When an O vacancy near the interface of SiO₂ on Si₀.₇₅Ge₀.₂₅(001) strained to Si (2.0 Å into the amorphous SiO2 from interface 1, total charge 0, reaction: Si-Si + NH3 → Si-NH2 + H-Si) is calculated with HISS (remark: one path at one site in one model; an end point may not be fully relaxed; more than one step, with one saddle converged; the path dips below its end; not checked against measurements), the activation energy of the reverse reaction is 1.08 eV.